Computed values

[r²SCAN] K(H3PO4)(H2PO4) in P2_1/c, #14: mean onsite force constant of the potassium atoms = 34 N/m, mean onsite force constant of the hydrogen atoms = 183 N/m, mean onsite force constant of the phosphorus atoms = 1066 N/m, mean onsite force constant of the oxygen atoms = 421 N/m
[r2SCAN+U] ZnMn2O6 in P-31m, #162, for T = 600 K: cubic anharmonic force as a percentage of the harmonic force at classical thermal displacements = 23, % of heat-carrying phonon scattering from 4ph processes = 13, percentage of lattice thermal conductivity from wave-like tunnelling = 15
[r²SCAN] GaAl3N4 in Cm, #8: u_rms(N) along a at 298 K = 0.059 Å, b-axis RMS displacement of N at 298 K = 0.059 Å, rms thermal displacement of N atoms parallel to c at 298 K = 0.059 Å
[r²SCAN] Cu3NbSe3S in R3m, #160: rms thermal displacement of Cu atoms parallel to c at 298 K = 0.123 Å, u_rms of Cu perpendicular to c at 298 K = 0.118 Å, rms thermal displacement of Nb atoms parallel to c at 298 K = 0.082 Å, u_rms of Nb perpendicular to c at 298 K = 0.079 Å, rms thermal displacement of Se atoms parallel to c at 298 K = 0.106 Å, u_rms of Se perpendicular to c at 298 K = 0.097 Å